Within ωB97M-V//PBE0-D3(BJ), gaseous Pt(dmae)2 (dmae: 2-dimethylaminoethoxo) is found to have a multiplicity (2S + 1) of the ground state of 1. gaseous AuBr2⁺ (rearranged, cation of: gold dibromide) was studied in ωB97M-V//ωB97X-D3(BJ) (remark: a ground state's spin is unsure; the ion may have a lower form), where its multiplicity of the most stable spin state equals 1. gaseous Si(OCH2)(OCH3)2(CH2CH2CH3) was studied in ωB97M-V//ωB97X-D3(BJ), where its lowest-energy spin multiplicity equals 2. gaseous FeI2(CO)3 (name: tricarbonyldiiodoiron) was studied in ωB97M-V//ωB97X-D3(BJ) (remark: a ground state's spin is unsure), where its multiplicity of the most stable spin state equals 3. gaseous Co(OH)2⁻ (anion of: dihydroxocobalt) was studied in ωB97M-V//ωB97X-D3(BJ), where its multiplicity of the most stable spin state equals 3. Within ωB97M-V//ωB97X-D3(BJ), gaseous MoBr(CO) (name: bromo(carbonyl)molybdenum) is found to have a multiplicity of the most stable spin state of 6. Within ωB97M-V//ωB97X-D3(BJ), gaseous W(OH) (name: hydroxotungsten) (remark: a ground state's spin is unsure) is found to have a multiplicity of the most stable spin state of 4. gaseous RuI2(CO)2 (name: dicarbonyldiiodoruthenium) was studied in ωB97M-V//ωB97X-D3(BJ), where its multiplicity of the most stable spin state equals 1. gaseous Rh(Me-amd)(CO)2 (Me-amd: N,N'-dimethylacetamidinate) was studied in ωB97M-V//PBE0-D3(BJ), where its multiplicity of the electronic ground state equals 1. Within ωB97M-V//PBE0-D3(BJ), gaseous [W(NMe2)5]2 (remark: spin-contaminated; a ground state's spin is unsure) is found to have a multiplicity (2S + 1) of the ground state of 1. Within ωB97M-V//ωB97X-D3(BJ), gaseous RuI4⁺ (cation of: ruthenium tetraiodide) is found to have a multiplicity of the most stable spin state of 2. gaseous Rh(C4H6)⁺ (cation of: (butadiene)rhodium) was studied in ωB97M-V//ωB97X-D3(BJ), where its multiplicity of the most stable spin state equals 1. Within ωB97M-V//ωB97X-D3(BJ), gaseous Mo(NCMe)2⁻ (anion of: bis(acetonitrile)molybdenum) (remark: spin-contaminated) is found to have a multiplicity of the most stable spin state of 4. gaseous IrF2(NH2) (name: amidodifluoroiridium) was studied in ωB97M-V//ωB97X-D3(BJ), where its multiplicity of the most stable spin state equals 1. Within ωB97M-V//ωB97X-D3(BJ), gaseous Zr(OMe)2 (name: dimethoxozirconium) (remark: a ground state's spin is unsure; spin-contaminated) is found to have a multiplicity of the most stable spin state of 1. Within ωB97M-V//ωB97X-D3(BJ), gaseous CrOCl3⁺ (cation of: trichlorooxochromium) is found to have a multiplicity of the most stable spin state of 1. Within ωB97M-V//ωB97X-D3(BJ), gaseous Ta(NtBu)(NMe2)⁻ (anion of: (tert-butylimido)(dimethylamido)tantalum) is found to have a multiplicity of the most stable spin state of 2. gaseous Ta(NMe2) was studied in ωB97M-V//PBE0-D3(BJ), where its multiplicity (2S + 1) of the ground state equals 3. Within ωB97M-V//ωB97X-D3(BJ), gaseous Re(OH)⁻ (anion of: hydroxorhenium) is found to have a multiplicity of the most stable spin state of 6. Within ωB97M-V//ωB97X-D3(BJ), gaseous Sc(OMe)2⁻ (anion of: dimethoxoscandium) is found to have a multiplicity of the most stable spin state of 1. gaseous HfF⁻ (anion of: hafnium monofluoride) was studied in ωB97M-V//ωB97X-D3(BJ) (remark: more diffuse functions might bind the anion more; the ion is at best metastable), where its multiplicity of the most stable spin state equals 3. Within ωB97M-V//ωB97X-D3(BJ), gaseous IrF2Cl2⁻ (anion of: dichlorodifluoroiridium) is found to have a multiplicity of the most stable spin state of 3. Within ωB97M-V//ωB97X-D3(BJ), gaseous IrClF5 is found to have a lowest-energy spin multiplicity of 4. Within ωB97M-V//ωB97X-D3(BJ), gaseous InMe(SiH3)⁻ (anion of: methyl(silyl)indium) is found to have a multiplicity of the most stable spin state of 1. Within ωB97M-V//ωB97X-D3(BJ), gaseous GaH(OtBu)⁺ (cation of: (tert-butoxo)hydridogallium) is found to have a multiplicity of the most stable spin state of 1. Within ωB97M-V//ωB97X-D3(BJ), gaseous HfCp2(NH2)⁺ (cation of: amidobis(cyclopentadienyl)hafnium) is found to have a multiplicity of the most stable spin state of 1. Within ωB97M-V//ωB97X-D3(BJ), gaseous InMe(NiPr2)⁺ (cation of: (diisopropylamido)(methyl)indium) is found to have a multiplicity of the most stable spin state of 1. Within ωB97M-V//ωB97X-D3(BJ), gaseous MoHCl2 (name: dichlorohydridomolybdenum) is found to have a multiplicity of the most stable spin state of 4. gaseous SeO2Cl⁺ (rearranged, cation of: chlorodioxoselenium) was studied in ωB97M-V//ωB97X-D3(BJ), where its multiplicity of the most stable spin state equals 1. Within ωB97M-V//PBE0-D3(BJ), gaseous Pt(MeCp)Me3 is found to have a multiplicity (2S + 1) of the ground state of 1. Within ωB97M-V//ωB97X-D3(BJ), gaseous FeBr2(CO) (name: dibromo(carbonyl)iron) is found to have a multiplicity of the most stable spin state of 5. gaseous LuMe2⁺ (cation of: dimethyllutetium) was studied in ωB97M-V//ωB97X-D3(BJ), where its multiplicity of the most stable spin state equals 1.